amorphous Ga-Zn oxide (Ga:Zn = 5:1), Ga atom (bonded to 4 O; to 5 O without the defect; 2.38 Å from the defect) at an O vacancy (charge +2; the missing O was bonded to 4 Ga; nearest metals Ga at 2.0 Å, Ga at 2.1 Å, Ga at 2.3 Å, Ga at 2.4 Å and Ga at 3.6 Å) | LAK on r2SCAN geometries (remark: such values missed their lab check; a learned potential made the glass) | ⁷¹Ga quadrupolar coupling constant C_Q 25.4 MHz
Si2H6 adsorbed on Co/Si-terminated CoSi(100) precovered with 1.9 (Cp) per nm², 1.56 nm² cell | r2SCAN+rVV10//rev-vdW-DF2 (remark: the same calculation in rev-vdW-DF2 missed its lab check on clean surfaces; it may split as it lands; the slab's lower magnetic state isn't used) | E_ad (negative = bound) -2.70 eV
amorphous indium gallium oxide with an atomic In:Ga ratio of 1:5, O atom (bonded to 3 Ga at 1.81 to 1.94 Å) (the higher in coupling of 2 such), defect-free, quenched sample 3 | LAK on r2SCAN geometries (remark: such values missed their lab check; a learned potential made the glass) | ¹⁷O C_Q 5.96 MHz
amorphous InGaZnO4 with 6.9 OH/nm², band of the bend of OH bonded to two Zn (mixed with the bend of OH bonded to Ga and In; the lower in wavenumber of 2 such; one mode per cell) at the reacting site after the step O-SiH3* + H2O → O-SiH2(OH)* + H2 (earlier: SiH3(NiPr2) binds at O-H and loses NiPr2 as HNiPr2), 1.2 nm² cell | DFT-PBEsol (remark: such values missed their lab check in r2SCAN+rVV10; one small patch, and a learned potential made the glass; the product may have lower forms) | harmonic frequency ω 729 cm^-1
zinc-blende ZnSe in F-43m, Ti on Zn's site, net spin 0 μB at charge +2 and 1 μB at charge +1 | DD-r2SCAN (remark: such values missed their lab check) | energy released on relaxing charge state +2 from the equilibrium geometry of charge state +1 to its own 0.39 eV | S_HR in charge state +2, from the geometry of charge state +1 17 | effective harmonic phonon energy of the q = +2 potential energy curve in the +2/+1 configuration coordinate diagram 22 meV | energy released on relaxing charge state +1 from the equilibrium geometry of charge state +2 to its own 0.42 eV | S_HR in charge state +1, from the geometry of charge state +2 17 | effective harmonic phonon energy of the q = +1 potential energy curve in the +2/+1 configuration coordinate diagram 23 meV
In-Ga-Zn oxide (amorphous, 1:1:2 metal atomic ratio), O atom (neighbours Ga at 1.85 Å (which has 4 O), Zn at 1.90 Å (4 O), Ga at 1.93 Å (3 O); 3.07 Å from the defect) at an O vacancy (charge 0; the missing O was bonded to 1 Ga and 2 Zn; nearest metals Zn at 1.6 Å, Ga at 1.6 Å, Zn at 2.1 Å, Zn at 3.3 Å and Ga at 3.3 Å) | DFT (r2SCAN) (remark: not checked against measurements; a learned potential made the glass; includes a lasting rearrangement of the glass; with the core hole its sign may differ) | O 1s binding energy shift without final-state effects, relative to the O average in the defect-free film -0.06 eV | change in the atom's initial-state O 1s binding energy on introducing the defect -0.25 eV
gaseous NbCl5(NHMe2), name: pentachloro(dimethylamine)niobium | binary-encounter-Bethe (BEB) theory on G0W0 levels//ωB97X-D3(BJ) (remark: not checked against measurements) | electron-impact TICS at 12 eV 0.683 Å² | electron-impact TICS at 15 eV 4.46 Å² | electron-impact TICS at 20 eV 11.9 Å² | electron-impact TICS at 30 eV 21.7 Å² | electron-impact TICS at 50 eV 29.4 Å² | electron-impact TICS at 70 eV 30.7 Å²
cyclo-C(CHCH2)CHCHCHCH adsorbed on Rh(100) | RPBE//rev-vdW-DF2 (remark: the same calculation in rev-vdW-DF2 missed its lab check) | formation energy relative to CH4(g) and H2(g) 7.20 eV